First-principles data

With DD-PBE0, we obtain for interstitial H2 in a-InGaZnO with In:Ga:Zn = 5:1:6 (avg. of sites next to voids, EC − EF = 0, ref. H2(g)) (remark: a learned potential made the glass; not checked against measurements) an E_f(intact H2, q = 0) of 0.26 eV.
With HISS, we obtain for interstitial molecular O2 in amorphous indium zinc oxide (In:Zn = 1:3) (at a site beside a void where it rests at charge 0 as a triplet O2 molecule, with O bonded to Zn at 2.36 Å, and O bonded to Zn at 2.31 Å, Fermi level at the conduction band minimum, against O2 gas) (remark: a learned potential made the glass; not checked against measurements, and a related check on crystals missed; without dispersion; one site in one model) a defect formation energy, q = -1 of 0.71 eV and a defect formation energy, q = -2 of -0.31 eV.
Calculations on adsorbed CHCHO on Co(0001) with r2SCAN+rVV10//rev-vdW-DF2 (remark: the same calculation in rev-vdW-DF2 missed its lab check) yield a formation energy taking CH4(g), H2O(g) and H2(g) as reference states of 2.35 eV.
With RPBE//rev-vdW-DF2, we obtain for BN(C(CH3)(NCH3))(CH3) on a (111)-oriented Ir surface (remark: the same calculation in rev-vdW-DF2 missed its lab check) an E_f (vs. BH3(g), NH3(g), CH4(g), H2(g)) of 2.64 eV.
Calculations on Ta(CH3NCH2)(N(CH3)2)4 adsorbed on N-terminated ε-TaN(10-11) with RPBE//rev-vdW-DF2 (remark: the same calculation in rev-vdW-DF2 missed its lab check; some starts fell apart, so it may be short-lived) yield an E_form using solid Ta and CH4, NH3 and H2 gases as references of 11.63 eV.
Calculations on Ti(HCl)CpNCl adsorbed on N/Ti-terminated TiN(100) with rev-vdW-DF2 (remark: this method missed its lab check; some starts fell apart, so it may be short-lived) yield a formation energy with Ti(s), CH4(g), HCl(g), NH3(g) and H2(g) as reference species of 2.68 eV.
With RPBE//rev-vdW-DF2, we obtain for P2 adsorbed on Si-terminated tetragonal MoSi2(112) (remark: the same calculation in rev-vdW-DF2 missed its lab check; the surface itself rearranges) a reaction energy of formation from gaseous PH3 and gaseous H2 of -1.35 eV.
With optB88-vdW//rev-vdW-DF2, we obtain for cyclic C(CF3)CHC(CF3)OSiO adsorbed on the Rh(211) surface (remark: the same calculation in rev-vdW-DF2 missed its lab check) a formation energy with respect to gaseous HF, CH4, H2O, SiH4 and H2 of 4.96 eV.
With rev-vdW-DF2, we obtain for TiCpCl adsorbed on Si-terminated C54-TiSi2(111) precovered with 8.8 Si per nm² (1.36 nm² surface supercell) (remark: this method missed its lab check on clean surfaces) an E_form using solid Ti and CH4, HCl and H2 gases as references of 2.10 eV and an adsorption energy difference from the bare surface (positive if weaker) of -0.12 eV.
Calculations on RuO(tmm) adsorbed on Ru(0001) (tmm: trimethylenemethane) with rev-vdW-DF2 (remark: this method missed its lab check) yield an E_form using solid Ru and CH4, H2O and H2 gases as references of 3.29 eV.
Calculations on SiH(ads) on the mixed Ni–Si termination of NiSi(010) (unit cell edges b < a < c) with optB88-vdW//rev-vdW-DF2 (remark: the same calculation in rev-vdW-DF2 missed its lab check) yield a reaction energy of formation from gaseous SiH4 and gaseous H2 of -0.73 eV.
With optB88-vdW//rev-vdW-DF2, we obtain for adsorbed CH2CNHCH2 on Co/Si-terminated CoSi(100) (remark: the same calculation in rev-vdW-DF2 missed its lab check) a formation energy taking CH4(g), NH3(g) and H2(g) as reference states of 3.07 eV.
With HSE06 (relaxed in HSE06), we obtain for a single H2O inserted into amorphous In-Ga-Zn oxide (10:1:1 cation ratio) as an intact molecule or an OH pair (mean over sites beside voids, Fermi level at the conduction band minimum, against water vapour) (remark: a learned potential made the glass; not checked against measurements, and a related check on crystals missed; without dispersion) a formation energy (charge 0, as two hydroxyls) of -1.19 eV and a formation energy (charge 0, as a whole molecule) of -0.48 eV.
With HSE06 (relaxed in HSE06), we obtain for oxygen interstitial defect in a-Ga-Zn-O, Ga/Zn = 5/1 (EF = Ec, μ = ½E(O2), O_a–O_b peroxo species when q = 0, r(O_a–Ga) = 1.94, 2.03 Å, r(O_b–Ga) = 1.91, 2.08 Å) (remark: a learned potential made the glass; not checked against measurements, and a related check on crystals missed; one site in one model) a defect formation energy, q = 0 of 1.21 eV and a defect formation energy, q = -2 of -2.44 eV.
With DD-PBE0, we obtain for a substitutional nitrogen impurity (N_O) in an amorphous oxide of In and Ga in the atomic ratio 1:2 (in place of an O atom that had three Ga neighbors at 1.86, 1.87 and 2.06 Å, Fermi level at the bottom of the conduction band, with 1/2 N2 and 1/2 O2 as references) (remark: a learned potential made the glass; not checked against measurements, and a related check on crystals missed; one site in one model) a defect formation energy, q = +1 of 6.35 eV and a defect formation energy, q = -1 of 3.29 eV.
Calculations on substitutional N at the O site in a-InGaZnO with In:Ga:Zn = 2:2:1 (O site, original bond lengths 1.89 Å (Ga), 2.08 Å (In), 2.09 Å (In), Fermi energy at the CBM, relative to ½N2 and ½O2) with DD-PBE0 (remark: a learned potential made the glass; not checked against measurements, and a related check on crystals missed; a single hole may be bound too weakly; one site in one model) yield a defect formation energy, q = 0 of 4.54 eV.